Computed values

According to r²SCAN+rVV10, the band of the twist of CH2 bonded to C and Si (mixed with the rock of CH3 bonded to C; the lower in wavenumber of 2 such; one mode per cell) at the reacting site after the step O-H* + Si(nPr)Cl3 → O-Si(nPr)Cl2* + HCl on amorphous SiO2 slab bearing 4.1 OH per square nanometer of surface (supercell cross-section 1.5 nm²) (remark: such values missed their lab check in r2SCAN+rVV10; one small patch, and a learned potential made the glass; the product may have lower forms) has a ν̃_harm of 1012 cm-1.